Computed values

Neutral W on the Nb site in hexagonal NbWSe₄ (niobium tungsten selenide) in P6̄m2 (24-atom cell, from the pure elements) was studied in rev-vdW-DF2, where its formation energy equals 0.9 eV. trigonal As₂GaIn₂P in P3m1 was studied in DFT-LDA (remark: doubtful: it includes the strain energy of another functional's geometry), where its formation energy equals -0.2 eV per atom.